Formula  Space group  System  Theory  Result
GaAlO3  R3c  -1.5% biaxial strain in the (0001) plane  PET-OMat-S+D3(BJ) (machine-learned potential)  volume 9 Å³/atom
HfAu$_{3}$  R-3m  -  WC  DOS within ~0.4 eV of E$_{F}$ 0.637 states/eV per atom